[r²SCAN+rVV10] Cmc21 MoP2(010) on Pca21 ZrO2(100): d_min (film–substrate) = 1.63 angstrom, interface dipole = 1.01 eV
[r²SCAN+rVV10] I41/amd Mo2N(001) on R-3 CaSnF6(11-20): d_min (film–substrate) = 1.99 angstrom, interface dipole = -1.18 eV
[r²SCAN+rVV10] Pm-3m ScAl3(111) on R-3 ZnGeO3(0001): d_min (film–substrate) = 1.97 angstrom, interface dipole = 0.25 eV
[r²SCAN+rVV10] Fm-3m PbSe(100) on 6H SiC(10-10): d_min (film–substrate) = 2.00 angstrom
[r²SCAN+rVV10] HoMg(100) on GeAsSe(001): d_min (film–substrate) = 2.64 angstrom, interface dipole = -2.24 eV
[r²SCAN+rVV10] LaMg(111) on Zr3GeO8(101): d_min (film–substrate) = 2.14 angstrom, interface dipole = 0.13 eV
[r²SCAN+rVV10] IrO2(110) on Ag2BaSnS4(001): d_min (film–substrate) = 1.68 angstrom, interface dipole = 1.13 eV
[r²SCAN+rVV10] TaC(100) on B6P(10-11): d_min (film–substrate) = 1.69 angstrom, interface dipole = -2.02 eV